Relaxed structures from a DFT study of the reaction O3* → O2* + O* on Rh(211) precovered with 2.8 CH2CHCH2 per nm²

They can include metastable forms and reference structures, such as a clean host or a free molecule. Learned potentials proposed many of the starting structures, and made any amorphous part.

A slab (C9H15Rh72), relaxed in rev-vdW-DF2 with the first 36 atoms held:
96
Lattice="10.4379 0 0 -2.0876 10.227 0 0 0 25" pbc="T T F"
Rh 9.394 0.852 6
Rh 7.307 2.557 6
Rh 5.219 4.261 6
Rh 3.131 5.966 6
Rh 1.044 7.67 6
Rh -1.044 9.375 6
Rh 3.479 0 6.778
Rh 1.392 1.704 6.778
Rh -0.696 3.409 6.778
Rh 7.654 5.114 6.778
Rh 5.567 6.818 6.778
Rh 3.479 8.523 6.778
Rh 5.915 0.852 7.556
Rh 3.827 2.557 7.556
Rh 1.74 4.261 7.556
Rh -0.348 5.966 7.556
Rh 8.002 7.67 7.556
Rh 5.915 9.375 7.556
Rh 0 0 8.334
Rh 8.35 1.704 8.334
Rh 6.263 3.409 8.334
Rh 4.175 5.114 8.334
Rh 2.088 6.818 8.334
Rh 0 8.523 8.334
Rh 2.436 0.852 9.112
Rh 0.348 2.557 9.112
Rh 8.698 4.261 9.112
Rh 6.611 5.966 9.112
Rh 4.523 7.67 9.112
Rh 2.436 9.375 9.112
Rh 6.959 0 9.89
Rh 4.871 1.704 9.89
Rh 2.783 3.409 9.89
Rh 0.696 5.114 9.89
Rh -1.392 6.818 9.89
Rh 6.959 8.523 9.89
Rh 7.297 2.549 10.647
Rh 5.212 4.246 10.646
Rh 3.125 5.96 10.645
Rh 1.033 7.663 10.646
Rh 9.38 0.847 10.654
Rh -1.058 9.364 10.652
Rh 1.365 1.698 11.417
Rh 9.723 3.396 11.439
Rh 7.657 5.086 11.438
Rh 5.555 6.795 11.4
Rh 3.46 8.501 11.4
Rh 1.363 10.214 11.401
Rh 5.91 0.85 12.183
Rh 3.808 2.572 12.191
Rh 1.733 4.254 12.191
Rh -0.344 5.956 12.224
Rh 8.001 7.682 12.179
Rh 5.926 9.362 12.198
Rh 0.009 0.005 13.01
Rh 8.329 1.683 12.978
Rh 6.241 3.418 13.014
Rh 4.176 5.121 13.01
Rh 2.077 6.815 13.018
Rh -0.006 8.523 13.03
Rh 2.425 0.857 13.701
Rh 6.592 5.979 13.691
Rh 4.497 7.654 13.689
Rh 2.408 9.361 13.689
Rh 0.317 2.538 13.806
Rh 8.648 4.244 13.904
Rh 4.848 1.649 14.406
Rh 4.789 10.17 14.408
Rh 2.827 3.401 14.494
Rh 0.731 5.116 14.465
Rh 9.003 6.845 14.458
Rh 6.928 8.54 14.487
H 7.781 2.13 15.504
C 9.949 2.255 15.745
C 8.615 2.833 15.666
H 9.945 1.17 15.885
C 8.286 4.158 16.035
H 4.353 5.03 15.979
H 2.242 6.529 16.117
H 7.242 4.409 16.246
H -1.739 9.715 16.172
C 3.722 4.177 16.256
C 1.628 5.635 16.293
C 8.216 8.744 16.321
H 0.192 2.767 16.435
C -1.322 7.613 16.403
C 2.341 4.397 16.519
H -0.267 7.877 16.547
H 9.028 4.744 16.582
C 6.825 8.717 16.613
H 4.234 3.381 16.806
H 6.331 9.647 16.911
H 0.774 5.815 16.959
H 8.775 6.787 17.045
H 6.381 7.808 17.032
H 1.82 3.628 17.099
